Within HSE06, trigonal N2 Te1 Zr2 in P-3m1 is found to have a calculated bandgap of 0.0 eV.
triclinic Ga2 Mg4 Sn3 in P-1 was studied in r²SCAN, where its calculated bandgap equals 0.0 eV.
Within HSE06, MnIrO4 in P21/c is found to have a calculated bandgap of 1.0 eV.
Within HSE06, monoclinic Cs1 Na1 S3 Ti1 in C2/c is found to have a calculated bandgap of 2.3 eV.
monoclinic Al1 Hf1 Zn11 in C2/m was studied in r²SCAN, where its calculated bandgap equals 0.0 eV.
Within HSE06, MgZn2TeO6 in C2/c is found to have a calculated bandgap of 3.9 eV.
triclinic La2 Mg1 O6 Rh1 in P-1 was studied in HSE06, where its calculated bandgap equals 1.2 eV.
monoclinic mercury tungstate (HgWO4) in C2/c was studied in HSE06, where its calculated bandgap equals 3.7 eV.
B2 DyMg was studied in r²SCAN (remark: 4f levels left out), where its calculated bandgap equals 0.0 eV.
orthorhombic perovskite magnesium titanate was studied in HSE06, where its calculated bandgap equals 4.0 eV. When MgTiO3 (R-3) is measured, the band gap is 3.7 eV (298 K).
Within r²SCAN+rVV10, tetragonal Ag1 Cl6 Pd1 Tl2 in I4/m is found to have a calculated bandgap of 0.0 eV.
Within HSE06, monoclinic Li3 Sc2 Se6 Y1 in C2/m is found to have a calculated bandgap of 2.2 eV.
LiNiFeF6 in P42nm was studied in r²SCAN+U, where its calculated bandgap equals 3.3 eV.
Within r²SCAN+rVV10, monoclinic C5H8N4O in P2_1/c is found to have a calculated bandgap of 4.2 eV.
tetragonal Fe1 Mn1 Te2 in P-4m2 was studied in HSE06, where its calculated bandgap equals 1.6 eV.
Within r²SCAN+U, orthorhombic Cu1 Mg1 O4 Pd1 in Imma is found to have a calculated bandgap of 1.1 eV.
Within HSE06, Na2Cr3Cl8 in C2/m is found to have a calculated bandgap of 3.3 eV.
monoclinic Ca1 Mo1 N3 in C2/m was studied in HSE06, where its calculated bandgap equals 1.8 eV.
Within HSE06, tetragonal Ba4 O10 Tc3 in I4/mmm is found to have a calculated bandgap of 2.7 eV.
orthorhombic ordered Cs0.5Li0.5PrS2 in Cmcm was studied in HSE06 (remark: 4f levels left out), where its calculated bandgap equals 2.6 eV.
monoclinic Cs1 H1 O4 Ra1 Si1 in P2_1 was studied in HSE06, where its calculated bandgap equals 5.3 eV.
monoclinic Ce1 Cu2 Na2 Se4 in C2/m was studied in HSE06, where its calculated bandgap equals 1.0 eV.
Within HSE06, monoclinic Np1 O6 Tl1 W1 in C2/m is found to have a calculated bandgap of 2.0 eV.
triclinic C12H9F3N2Si in P-1 was studied in HSE06, where its calculated bandgap equals 2.4 eV.